We ran r²SCAN on Tl substituting for Cd (site 1 of 3) in MgCd2Se3 in C2/m (1 in 12) and found that its calculated HOMO-LUMO energy gap ΔE_HL is 0.000 eV.
We ran PBEsol on NiRb2F5 in P4/mmm and found that its calculated HOMO-LUMO energy gap ΔE_HL is 0.000 eV.
When a neutral Te self-interstitial (Te_i) in Hg2Cd4Se3Te3 in P3m1 (calculated in a cell of 36 atoms) is calculated with WC, the calculated HOMO-LUMO energy gap ΔE_HL is 0.084 eV.
When a substitutional In impurity at the Ru site (In_Ru) in B20 RuGe in P213 (1 out of 16) is calculated with HSE06, the calculated HOMO-LUMO energy gap ΔE_HL is 0.000 eV.
When a substitutional I impurity at the S site (I_S) (site 1 of 2) in In2Cu2S3Te in C2 (with 16.7% iodine) is calculated with TPSS, the calculated HOMO-LUMO energy gap ΔE_HL is 0.000 eV.
We ran HSE06 on a substitutional Mg impurity at the In site (Mg_In) (site 2 of 6) in Ga2In6As7Sb in Cm (1 out of 18) and found that its calculated HOMO-LUMO energy gap ΔE_HL is 0.000 eV.
We ran HSE06+D3(BJ) on a substitutional Br impurity at the O site (Br_O) (site 1 of 3) in sulfur trioxide (SO3) in P21/c (1 out of 24) and found that its calculated HOMO-LUMO energy gap ΔE_HL is 2.341 eV, its net spin magnetic moment per cell is 1 μ_B and its largest local spin magnetic moment μ_spin is 0.204 μ_B.
When a substitutional Se impurity at the S site (Se_S) (site 2 of 4) in Zn3Mg3S4Te2 in P3m1 (1 out of 12) is calculated with PBEsol+D3(BJ), the calculated HOMO-LUMO energy gap ΔE_HL is 0.148 eV.
We ran HSE06 on a substitutional Zn impurity at the Ga site (Zn_Ga) in GaInBa2O5 in Ima2 (1 out of 4) (remark: doubtful: the run may have ended in a false, metastable or unconverged electronic or spin state) and found that its calculated HOMO-LUMO energy gap ΔE_HL is 0.000 eV, its net spin magnetic moment per cell is 0.500 μ_B and its largest local spin magnetic moment μ_spin is 0.151 μ_B.
When a substitutional Mo impurity at the Si site (Mo_Si) in magnesium orthosilicate (Mg2SiO4) in P-3m1 (1 out of 6) is calculated with PBEsol+U, the calculated HOMO-LUMO energy gap ΔE_HL is 2.325 eV.
When a substitutional Mg impurity at the Ru site (Mg_Ru) in Ru2SrO6 in P-31m (with 16.7% magnesium) is calculated with MS-PBEl, the calculated HOMO-LUMO energy gap ΔE_HL is 0.000 eV.
We ran HSE06 on a neutral Si-on-Zn antisite in Zn2Si3O8 in C2/m (26-atom cell) and found that its calculated HOMO-LUMO energy gap ΔE_HL is 2.792 eV.